Computed values

crystal, case, functional, remark, C_Q(⁷¹Ga) [MHz], η_Q
amorphous InGaZnO4 of low density (4.75 g/cm³), "Ga atom (bonded to 4 O; 3.95 Å from the defect) at interstitial H (charge +1; as a hydroxyl; nearest metals Ga at 2.6 Å, In at 2.8 Å, Ga at 2.9 Å, Zn at 3.0 Å and Zn at 3.4 Å)", r2SCAN, such values missed their lab check; a learned potential made the glass, -18.3, 0.62